At the r²SCAN+rVV10 level, polar orthorhombic (Pca21) ZrO2 ((111) film at +1% biaxial strain) shows an average Born effective charge of Zr of 5.38 e and an average Born effective charge of O of -2.69 e.